Within r2SCAN, the calcium molybdenum nitride CaMoN₂ in #194 is found to have a ΔHf of -1.08 eV atom⁻¹.